First-principles data

Crystal & System & Theory & Remark & Result \\
\hline
Si(111) surface with its remaining dangling bonds terminated by H & reaction AsH2C(CH3)3(g) → AsHC(CH3)3* + H* (dissociative adsorption) at two neighbouring top atoms (bare Si and bare Si), 1.15 nm² surface cell & RPBE//r2SCAN+rVV10 & not checked against measurements & adsorption energy before reaction (negative if bound) -0.43 eV; reaction energy (from the separated reactants to the product) -1.83 eV \\
(101) face of α-cristobalite (SiO$_2$) bearing 4.9 single silanols (≡Si–OH) per square nanometre & reaction O-Si(SiCl3)Cl2* + N2H4 → O-Si(SiCl3)Cl(NHNH2)* + HCl (co-reactant's ligand exchange; following O-H* + Si2Cl6 → O-Si(SiCl3)Cl2* + HCl; the grafted Si is bonded to one O of the surface; SiCl3 = trichlorosilyl), 1.63 nm² supercell & RPBE//r2SCAN+rVV10 & not checked against measurements & adsorption energy before reaction (negative if bound) -0.30 eV; reaction energy (from the separated reactants to the separated products) 0.19 eV; reaction energy (from the separated reactants to the separated products, at the best site found) 0.13 eV; reaction energy (from the separated reactants to the adsorbed products, before desorption) 0.26 eV; desorption energy of the gaseous product -0.07 eV \\
clean Ti(0001) & reaction H2 → H* + H* (dissociative adsorption), 1.19 nm² surface cell & RPBE//r2SCAN+rVV10 & not checked against measurements; its electronic state is in doubt; may bind too weakly, as it quenches the slab's magnetism in r2SCAN+rVV10; r2SCAN+rVV10's magnetism here may be an artefact & adsorption energy before reaction (negative if bound) -0.03 eV \\
a-Si$_3$N$_4$ (4.3 F nm⁻², 4.3 NH nm⁻²) & etch step (*N)2SiF2 + H(g) → (*N)SiHF2 + *N• (H• breaking the Si-N back bond, from the Si side; once the site has reacted with 1 HF), site starting with two Si–F bonds (1.58, 1.58 Å) and two Si–N bonds (1.72, 1.74 Å) on one Si, rupture of the 1.74 Å bond, 1.16 nm² per cell & RPBE//r2SCAN+rVV10 & not checked against measurements; one patch of a glass that a learned potential made; one site of one small amorphous model; the surface is metastable, as it has a lower form & adsorption energy before reaction (negative if bound) 0.09 eV \\
LaF3(0001) & ligand transfer F* + SiCl3(CH3) → Cl* + SiFCl2(CH3), which hands Cl to a top La atom (originally bonded to 9 F), 1.33 nm² cell & r2SCAN+rVV10 & not checked against measurements; other bonds change too & adsorption energy before reaction (negative if bound) -0.64 eV; reaction energy (from the separated reactants to the separated products) -0.62 eV; reaction energy (from the separated reactants to the adsorbed products, before desorption) -1.33 eV; desorption energy of the gaseous product 0.71 eV \\
H/Ge(100)-(2×1) with H-Ge-Ge-H dimers & etch step (*Ge)2GeBr2 + HBr(g) → (*Ge)GeBr3 + *GeH (HBr breaking the Ge-Ge back bond; once the site has reacted with 1 HBr), 1.28 nm² surface cell & RPBE//r2SCAN+rVV10 & not checked against measurements & adsorption energy before reaction (negative if bound) 0.00 eV; reaction energy (from the separated reactants to the product) 0.05 eV \\
bare monoclinic HfO2(-111) & reaction MgCp2 → Mg(C5H5)* + C5H5* (dissociative adsorption), 1.31 nm² cell & RPBE//r2SCAN+rVV10 & not checked against measurements & adsorption energy before reaction (negative if bound) 0.34 eV; reaction energy (from the separated reactants to the product) 0.07 eV; reaction energy (from the separated reactants to the product, at the best site found) -0.09 eV \\
hydroxylated rutile SnO$_2$(110) with 4.7 terminal OH and 4.7 bridging OH per nm² & reaction O-ZnMe* + H2O → O-Zn(OH)* + CH4 (co-reactant's ligand exchange; following O-H* + ZnMe2 → O-ZnMe* + CH4; the grafted Zn is bonded to one O and one OH of the surface), 1.29 nm² surface cell & rev-vdW-DF2//r2SCAN+rVV10 & not checked against measurements; sensitive to the slab's thickness & adsorption energy before reaction (negative if bound) -0.71 eV; reaction energy (from the separated reactants to the separated products, at the best site found) -0.41 eV \\
otherwise adsorbate-free InN(10$\bar{1}$0) surface & reaction NH3(g) + CH3* → NH2* + CH4(g) (exchange with a surface group; the molecule's H atom bonds to the surface group's C atom, and the rest of the molecule stays on the surface) at a surface In atom, H adsorbed on a neighbouring N atom, 1.61 nm² slab cell & HSE06-D3(BJ)//r2SCAN+rVV10 & not checked against measurements & adsorption energy before reaction (negative if bound) -1.52 eV; reaction energy (from the separated reactants to the separated products) -0.53 eV; reaction energy (from the separated reactants to the adsorbed products, before desorption) -0.60 eV \\
GaAs(110), with one OH on each top Ga and one H on each top As & reaction O-H* + AlMe3 → O-AlMe2* + CH4 (first ligand exchange), 1.35 nm² cell & HSE06-D3(BJ)//r2SCAN+rVV10 & not checked against measurements & adsorption energy before reaction (negative if bound) -1.61 eV; reaction energy (from the separated reactants to the separated products) -2.66 eV; reaction energy (from the separated reactants to the adsorbed products, before desorption) -2.88 eV; desorption energy of the gaseous product 0.22 eV \\
AlN(10$\bar{1}$0) with every surface Al capped by one NH$_2$ and every surface N by one H & reaction N-H* + Si2Cl6 → N-Si(SiCl3)Cl2* + HCl (first ligand exchange; SiCl3 = trichlorosilyl), 0.93 nm² supercell & rev-vdW-DF2//r2SCAN+rVV10 & not checked against measurements & adsorption energy before reaction (negative if bound) -1.30 eV; reaction energy (from the separated reactants to the separated products) -0.29 eV; reaction energy (from the separated reactants to the separated products, at the best site found) -0.55 eV; reaction energy (from the separated reactants to the adsorbed products, before desorption) -1.75 eV; desorption energy of the gaseous product 1.46 eV \\
OH-functionalized amorphous Ta$_2$O$_5$ at 4.7 OH/nm² & etch step HF(g) → F (on 1 Ta) + H (on 1 OH) (HF splitting its H-F bond, starting over Ta and O), 1.27 nm² surface cell & rev-vdW-DF2//r2SCAN+rVV10 & not checked against measurements; one patch of a glass that a learned potential made; the surface is metastable, as it has a lower form & adsorption energy before reaction (negative if bound) -1.00 eV; reaction energy (from the separated reactants to the product) -0.61 eV; energy of the same dissociation (from the separated reactants to its lowest product found, which may be bonded otherwise than in the equation) -1.16 eV \\